{"compound": "TiF3", "space_group": "P63/mcm", "method": "r2SCAN+rVV10", "magnetic moment [μB/atom]": 0.00}
{"compound": "Lu2Co3Al", "space_group": "R-3m", "method": "r2SCAN", "remark": "the magnetic order is undecided", "magnetic moment [μB/atom]": 0.64}
{"compound": "K3Se2Cl", "space_group": "P-62m", "method": "HSEsol", "magnetic moment [μB/atom]": 0.00}
{"compound": "Na4SiSe4", "space_group": "P-421c", "method": "r2SCAN+rVV10", "magnetic moment [μB/atom]": 0.00}
{"compound": "BaGaF5", "space_group": "P212121", "method": "r2SCAN", "magnetic moment [μB/atom]": 0.00}
{"compound": "TiZnCu2S4", "space_group": "I-4", "method": "r2SCAN", "magnetic moment [μB/atom]": 0.00}
{"compound": "BaPa2O6", "space_group": "P-3m1", "method": "r2SCAN", "magnetic moment [μB/atom]": 0.00}
{"compound": "TiU2O6", "space_group": "Ccce", "method": "r2SCAN", "remark": "the magnetic order is undecided", "magnetic moment [μB/atom]": 0.44}
{"compound": "Be2Re", "space_group": "Fd-3m", "method": "r2SCAN", "magnetic moment [μB/atom]": 0.00}
{"compound": "TiRuOsGe", "space_group": "P4/nmm", "method": "PBE", "magnetic moment [μB/atom]": 0.00}
{"compound": "OsTa3LiB5", "space_group": "P-1", "method": "PBE", "magnetic moment [μB/atom]": 0.00}
{"compound": "PtRb2", "space_group": "P63/mmc", "method": "r2SCAN", "magnetic moment [μB/atom]": 0.00}